| crystal | case | theory | remark | transition level above valence band of monolayer WSe2 (+1/-1) [eV] |
|---|---|---|---|---|
| an O vacancy with added N near the interface of amorphous HfO2 on monolayer WSe2 | 2.0 Å into the amorphous HfO2 from interface 1 | HISS | one site in one model; includes a wider rearrangement of the stack; the same calculation in HSE06 missed its lab check | 0.22 |